- K$_3$GaS$_3$ (space group P2$_1$/c): r2SCAN+rVV10 average Bader volume of K 21.9 Å3, average Bader volume of Ga 12.4 Å3, average Bader volume of S 37.1 Å3
- Na$_2$ZnTiO$_4$ (space group I$\bar{4}$): r2SCAN meta-GGA average Bader volume of Na 9.0 Å3, average Bader volume of Zn 11.3 Å3, average Bader volume of Ti 8.4 Å3, average Bader volume of O 17.8 Å3
- TiPd$_{12}$Au$_3$ (space group P4/mmm): r2SCAN meta-GGA average Bader volume of Ti 9.4 Å3, average Bader volume of Pd 15.4 Å3, average Bader volume of Au 17.3 Å3
- Sb$_3$O$_4$F (space group P2/c): r2SCAN meta-GGA average Bader volume of Sb 20.4 Å3, average Bader volume of O 14.1 Å3, average Bader volume of F 14.5 Å3